Calculated properties

With r²SCAN on HSE06 geometries, we obtain for hafnium-site silicon next to a nitrogen interstitial defect in m-HfO2 (charge +2, spin 1/2, about C1 symmetry, nucleus: Hf with 7 O at 2.01 to 2.31 Å, 3.18 Å from the atom with the most spin) (remark: the isotropic part lacks core polarization) an isotropic component of the ¹⁷⁷Hf hyperfine tensor of 22.8 MHz and a ¹⁷⁷Hf dipolar HFC A_dip (A∥ = A_iso + 2A_dip) of 2.84 MHz.